First-principles data

r²SCAN with spin–orbit coupling run on tetragonal barium tantalum oxynitride (P4/mmm, no. 123), n-type conduction (remark: The undoped crystal's own electrons and holes change the coefficient by 10 μV/K or more up to 10¹⁹ per cm³ at 900 K, and the second set's often at heavier doping and lower temperature too. Those values hang on the gap, and on giving electrons and holes the same relaxation time. r2SCAN usually makes a gap too narrow. HSE06 gives these bands a gap of 1.43 eV) finished: (S²σ/τ)_max at T = 300 K = 9.7 ×10¹⁰ W/(m K² s), (S²σ/τ)_max at T = 600 K = 35 ×10¹⁰ W/(m K² s), (S²σ/τ)_max at T = 900 K = 67 ×10¹⁰ W/(m K² s)
HSE06 with spin–orbit coupling run on orthorhombic Ca3In2As4 (Pnnm, no. 58) finished: intrinsic thermopower at 600 K with a scattering rate proportional to the density of states = -614 μV/K, intrinsic thermopower at 900 K with a scattering rate proportional to the density of states = -400 μV/K